DFT results

| formula | space group | method | remark | result |
|---|---|---|---|---|
| gallium niobate | I41md | r²SCAN+U | - | mass per unit volume 5.77 g/cm^3; formation energy ΔE_cp relative to the most competing phases 52 meV per atom |
| W3P | I-42m | PBEsol | - | compression modulus 312 GPa |
| (0 0 1)-oriented Cu2CdSnSeS3 surface | Cm | r²SCAN+rVV10 | may be polar | surface energy per unit area 1.08 J/m2 |
| ZnFeO4 | P2/c | r2SCAN | - | formation enthalpy -1.07 eV atom⁻¹ |